Calculated properties

DFT-r2SCAN gives Pt3Co8 in C2/m a cell volume per atom of 12 Å^3/atom.
HISS predicts that a (100) slab of CrInO3 in Pnma (10.7 Å thin film) (remark: not the ground state) has an electron affinity (EA) of 3.9 eV.
vdW-DF-cx predicts that a (100) slab of InZnAu2Ba in I-4m2 (4.5 Å thin film) (remark: doubtful: it includes the strain energy of another functional's geometry) has an E_surf of 1.0 J/m².
MACE-MPA-0 (machine-learned potential) gives Cd3Mg3SeSTe4 in Cm a cell volume per atom of 32 Å^3/atom.
DFT-HSE06 gives In2ZnSiN4 in I-42m a calculated energy band gap of 2.2 eV.
DFT (LDA) predicts that a (101) slab of Au4VHf in P4/mmm (12.8 Å thin film) (remark: doubtful: it includes the strain energy of another functional's geometry) has an E_surf of 2.4 J/m².
DFT-HSE06 gives the (010) surface of LaYPd2In4 in Amm2 (6.8 Å film) a calculated energy band gap of 0.0 eV.
DFT-PBEsol predicts that Ga3SiSn4Bi4 in Cm has a crystal density of 8.648 g/cm^3, an avg. NN distance r_NN of 2.982 Å, an a-axis lattice constant of 10.03 Å, a lattice constant b of 10.06 Å, a lattice constant c of 6.393 Å and an angle between the a and c axes of the conventional cell of 112.8 °.